{"compound": "hafnium mononitride (HfN)", "space_group": "Fm3̄m, no. 225", "system": "freestanding 1.17 nm (111) film, 9 atomic planes thick, hafnium outermost on each side", "method": "PBEsol on rescaled r2SCAN geometries", "remark": "not checked against measurements", "energy ΔE above the bulk crystal at T = 0 K with Hf metal as the reservoir for atoms in excess of stoichiometry [eV atom⁻¹]": 0.263, "surface energy per nominal area at 0 K (excess atoms referenced to Hf metal) [J/m2]": 2.18}